First-principles data

With PBEsol, we obtain for the band of the Hf-N stretch of NH2 bonded to Hf (mixed with the motion of the slab's own bonds; one mode per cell) at the reacting site after the step O-HfCl3* + NH3 → O-HfCl2(NH2)* + HCl (earlier: HfCl4 binds at O-H and loses Cl as HCl) on SiO$_{2}$(101) (α-cristobalite, 4.9 single silanols/nm²) (cell covering 1.6 square nanometres) (remark: not checked against measurements; another conformer than in r2SCAN+rVV10; the product may have lower forms; less sure, as it couples to atoms that were held) an IR intensity per cell with the field normal to the surface of 4.1 km/mol.